Calculated properties

Experiment gives Na2SO4 (Fddd) a refractive index of 1.464 (298 K). Experiment gives Na2SO4 (thenardite, Fddd) a size of the birefringence of 0.015 (single crystal, at 589 nm). Within r²SCAN, of the electrons alone, at long wavelengths, Na₂SO₄ (sodium sulphate) (I4̄) is found to have a refractive index of 1.440 and a birefringence δ of 0.006.

Within r²SCAN, of the electrons alone, at long wavelengths, KLi(NO3)2 (P-4) is found to have a refractive index of 1.435 and a birefringence δ of 0.045.

Ca₃BN₃ (P4/mmm) was studied in r²SCAN, of the electrons alone, at long wavelengths, where its refractive index equals 2.210 and its birefringence δ equals 0.364.

Sc2Se3 (R-3) was studied in r²SCAN, of the electrons alone, at long wavelengths, where its refractive index equals 2.930 and its birefringence δ equals 0.066.

BaLa₄Ti₄O₁₅ (P3̄c1) was studied in r²SCAN, of the electrons alone, at long wavelengths, where its refractive index equals 2.364 and its birefringence δ equals 0.116.

In experiments on RbBF4 (Pnma), the refractive index is 1.333 (at 589 nm). RbBF₄ (rubidium tetrafluoroborate) (R3m) was studied in r²SCAN, of the electrons alone, at long wavelengths, where its refractive index equals 1.343 and its birefringence δ equals 0.001.

Hg₂WTe₂O₈ (P1̄) was studied in r²SCAN, of the electrons alone, at long wavelengths, where its refractive index equals 2.043 and its birefringence δ equals 0.425.

CaSb₂S₄ (R3̄m) was studied in r²SCAN, of the electrons alone, at long wavelengths, where its refractive index equals 3.038 and its birefringence δ equals 0.839.

Within r²SCAN, of the electrons alone, at long wavelengths, K₂Dy₃O(BO₃)₃ (Cm) is found to have a refractive index of 1.762 and a birefringence δ of 0.068.

Within r²SCAN, of the electrons alone, at long wavelengths, MoTeO₆ (Pc) is found to have a refractive index of 2.358 and a birefringence δ of 0.273.

BaThN₂ (P6₃/mmc) was studied in r²SCAN, of the electrons alone, at long wavelengths, where its refractive index equals 2.810 and its birefringence δ equals 0.034.

Within r²SCAN, of the electrons alone, at long wavelengths, KSrTaO4 (P4/nmm) is found to have a refractive index of 1.934 and a birefringence δ of 0.080.

La₂MgTiO₆ (lanthanum magnesium titanate) (P2₁/c) was studied in r²SCAN, of the electrons alone, at long wavelengths, where its refractive index equals 2.252 and its birefringence δ equals 0.063.

Within r²SCAN, of the electrons alone, LiBeSi2P (P3m1) is found to have a refractive index of 3.416 and a birefringence δ of 0.245.

Within r²SCAN, of the electrons alone, at long wavelengths, CsLiWO₄ (caesium lithium tungstate) (P6₃) is found to have a refractive index of 1.581 and a birefringence δ of 0.006.

LiMnO₄ (lithium permanganate) (Cmcm) was studied in r²SCAN, of the electrons alone, where its refractive index equals 1.894 and its birefringence δ equals 0.071.

Bi₂HgSe₂Cl₄ (Pnnm) was studied in PBEsol, of the electrons alone, at long wavelengths, where its refractive index equals 2.642 and its birefringence δ equals 0.348.

Within r²SCAN, of the electrons alone, at long wavelengths, ZrSn₂S₆ (P3̄m1) is found to have a refractive index of 2.574 and a birefringence δ of 0.714.

Within PBEsol, of the electrons alone, at long wavelengths, Ba₂Nb₂O₇ (Ima2) is found to have a refractive index of 2.270 and a birefringence δ of 0.065.

NaNbS₂ (P6₃/mmc) was studied in r²SCAN, of the electrons alone, where its refractive index equals 3.264.

Within r²SCAN, of the electrons alone, at long wavelengths, MgB₄ (magnesium tetraboride) (Pnma) is found to have a refractive index of 3.246 and a birefringence δ of 0.568.

BaNbSbO6 (Pc) was studied in r²SCAN, of the electrons alone, at long wavelengths, where its refractive index equals 2.106 and its birefringence δ equals 0.112.

Within r²SCAN, of the electrons alone, at long wavelengths, ScGaO₃ (P6₃/mmc) is found to have a refractive index of 2.030 and a birefringence δ of 0.049.

Within r²SCAN, of the electrons alone, at long wavelengths, K₂Zr(BO₃)₂ (R3̄m) is found to have a refractive index of 1.744 and a birefringence δ of 0.167.

FeCo₂P₆ (Pnnm) was studied in r²SCAN, of the electrons alone, at long wavelengths, where its refractive index equals 4.603 and its birefringence δ equals 0.289.

La₂MgO₄ (Cmce) was studied in r²SCAN, of the electrons alone, at long wavelengths, where its refractive index equals 2.111 and its birefringence δ equals 0.112.

BaLaCuS₃ (P2₁/m) was studied in r²SCAN, of the electrons alone, where its refractive index equals 2.370 and its birefringence δ equals 0.214.

As measured, WO3 (P21/c) has a refractive index of 2.5 (single crystal, 298 K, mean of principal indices, modified Chaulnes method) and a size of the birefringence of 0.42 (single crystal, 298 K, maximum birefringence, modified Chaulnes method). WO₃ (tungsten(VI) oxide) (P6₃/m) was studied in r²SCAN, of the electrons alone, at long wavelengths, where its refractive index equals 1.853 and its birefringence δ equals 0.125.

Within r²SCAN, of the electrons alone, at long wavelengths, MgCdSnSe₄ (Pnma) is found to have a refractive index of 2.657 and a birefringence δ of 0.222.

BaBO₂(OH) (P2₁/c) was studied in r²SCAN, of the electrons alone, at long wavelengths, where its refractive index equals 1.726 and its birefringence δ equals 0.132.

Within r²SCAN, of the electrons alone, at long wavelengths, AcNbO₄ (I4₁/a) is found to have a refractive index of 2.005 and a birefringence δ of 0.039.

Within r²SCAN, of the electrons alone, at long wavelengths, BaSn₂Te₂S (Imm2) is found to have a refractive index of 4.175 and a birefringence δ of 0.947.